Compound; Space group; Method; Remark; Result
SrTiF6; R-3; PBEsol; -; "G_VRH 19.80 GPa; polycrystalline Young's modulus (Hill) 52.55 GPa; C11 78.17 GPa; C12 27.13 GPa; C13 46.24 GPa"
Rh3Ga2Al; P4/mmm, tetragonal; PET-OMat-S (machine-learned potential); -; "G_VRH 66.35 GPa; polycrystalline Young's modulus (Hill) 177.2 GPa; C11 246.9 GPa; C12 145.7 GPa; C13 146.5 GPa; C33 244.5 GPa"
MgScRh; I4mm, tetragonal; optPBE-vdW; -; "G_VRH 35.26 GPa; polycrystalline Young's modulus (Hill) 91.03 GPa; C11 131.4 GPa; C12 61.27 GPa; C13 59.91 GPa; C33 70.16 GPa"
Cs2RbRhF6; R-3, rhombohedral; PET-MAD-S 1.6 (machine-learned potential); doubtful; "G_VRH 16.34 GPa; polycrystalline Young's modulus (Hill) 43.07 GPa; C11 60.49 GPa; C12 24.61 GPa; C13 33.34 GPa; C33 51.77 GPa"
Na2BaS2; P-3m1, trigonal; PET-MAD-S 1.6 (machine-learned potential); -; "G_VRH 23.08 GPa; polycrystalline Young's modulus (Hill) 57.46 GPa; C11 67.08 GPa; C12 21.84 GPa; C13 24.36 GPa; C33 62.73 GPa"
ordered RbSe0.75S0.25; P3m1, trigonal; MACE-MPA-0 (machine-learned potential); -; "G_VRH 7.95 GPa; polycrystalline Young's modulus (Hill) 20.26 GPa; C11 30.36 GPa; C12 15.56 GPa; C13 7.55 GPa; C33 19.46 GPa"
La2IrNi2; Immm, orthorhombic; PET-OMat-S (machine-learned potential); -; "G_VRH 20.95 GPa; polycrystalline Young's modulus (Hill) 58.54 GPa; Poisson's ratio ν_H in the Hill approximation 0.397; longitudinal sound velocity v_l (polycrystalline) 3.542 km s⁻¹; polycrystalline transverse sound velocity 1.463 km s⁻¹; elastic-constant Debye temperature T_D 181.8 K"
MgSc2N; R-3m; MACE-MPA-0 (machine-learned potential); -; "G_VRH 42.13 GPa; polycrystalline Young's modulus (Hill) 104.8 GPa; C11 164.7 GPa; C12 41.38 GPa; C13 18.33 GPa; C33 136.3 GPa"
RbKAs2F8; C2; PBEsol; -; "G_VRH 5.70 GPa; polycrystalline Young's modulus (Hill) 15.26 GPa; max. Γ phonon freq. (computed cell) 626.5 cm⁻¹; energy relative to the composition-weighted average of KAsF4 and RbAsF4 in their C2 forms 0.220 meV atom⁻¹; Poisson's ratio ν_H in the Hill approximation 0.339; longitudinal sound velocity v_l (polycrystalline) 2.680 km s⁻¹"
ordered Ga0.25In0.75As0.5P0.25Sb0.25; Cm, monoclinic; PET-OMat-S (machine-learned potential); -; "G_VRH 26.62 GPa; polycrystalline Young's modulus (Hill) 67.60 GPa; Poisson's ratio ν_H in the Hill approximation 0.270; Vickers hardness (empirical model) 4.019 GPa; longitudinal sound velocity v_l (polycrystalline) 4.050 km s⁻¹; polycrystalline transverse sound velocity 2.274 km s⁻¹"
Y3SnAs4; Pm-3m, cubic; PET-OMAD-S (machine-learned potential); -; "G_VRH 35.63 GPa; polycrystalline Young's modulus (Hill) 92.28 GPa; max. Γ phonon freq. (computed cell) 191.5 cm⁻¹; energy relative to the composition-weighted average of SnAs and YAs in their Fm-3m forms 78.88 meV atom⁻¹; Poisson's ratio ν_H in the Hill approximation 0.295; longitudinal sound velocity v_l (polycrystalline) 4.548 km s⁻¹"
ordered AlP0.6Sb0.4; R3m, rhombohedral; PET-OMat-S (machine-learned potential); -; "G_VRH 34.27 GPa; polycrystalline Young's modulus (Hill) 87.07 GPa; C11 109.8 GPa; C12 37.18 GPa; C13 35.84 GPa; C33 132.7 GPa"
Ga5As4Sb; I-4m2; PET-MAD-S 1.6 (machine-learned potential); -; "G_VRH 38.59 GPa; polycrystalline Young's modulus (Hill) 95.35 GPa; C11 118.2 GPa; C12 20.31 GPa; C13 41.88 GPa; C33 95.76 GPa"
Al2Ga2GeSb2Te; C2, monoclinic; MACE-MPA-0 (machine-learned potential); -; "G_VRH 23.75 GPa; polycrystalline Young's modulus (Hill) 61.40 GPa; max. Γ phonon freq. (computed cell) 306.8 cm⁻¹; energy relative to the composition-weighted average of Ga4GeSb2Te and Al4GeSb2Te in their I-42m forms -3.732 meV atom⁻¹; Poisson's ratio ν_H in the Hill approximation 0.293; longitudinal sound velocity v_l (polycrystalline) 4.185 km s⁻¹"
RbCs2K2F5; C2/m; PET-MAD-S 1.6 (machine-learned potential); -; "G_VRH 13.28 GPa; polycrystalline Young's modulus (Hill) 34.45 GPa; max. Γ phonon freq. (computed cell) 251.2 cm⁻¹; energy relative to the composition-weighted average of RbK4F5 and RbCs4F5 in their C2/m forms 16.20 meV atom⁻¹; Poisson's ratio ν_H in the Hill approximation 0.297; longitudinal sound velocity v_l (polycrystalline) 3.462 km s⁻¹"
BaBi; C2/m, monoclinic; PET-OMAD-S (machine-learned potential); -; "G_VRH 10.29 GPa; polycrystalline Young's modulus (Hill) 27.23 GPa; Poisson's ratio ν_H in the Hill approximation 0.322; longitudinal sound velocity v_l (polycrystalline) 2.353 km s⁻¹; polycrystalline transverse sound velocity 1.205 km s⁻¹; elastic-constant Debye temperature T_D 117.0 K"